Compound; Space group; System; Method; Energy difference ΔE with respect to the unstrained lattice [meV/atom]; Average in-plane normal stress (+ tensile, − compressive) [GPa]
Ag2Li2Ta3NbO12; R3; +1.6% biaxial strain in the (0001) plane, other dimensions held; PET-OMat-S (machine-learned potential); 4.356; 3.471
cadmium mercury fluoride (Cd₂HgF₆); Immm, #71; +2% (100) biaxial strain, out-of-plane dimension fixed; SevenNet-l3i5 (machine-learned potential); 6.696; 3.597
Ge₂SiN₄; Cc, #9; +3% (100) biaxial strain, out-of-plane dimension fixed; PET-MAD-S 1.6 (machine-learned potential); 31.70; 14.99
Ge₃Si₃N₈; C2, #5; ε_biax = -3% in the (100) plane; MACE-MPA-0+D3(BJ) (machine-learned potential); 16.90; -8.177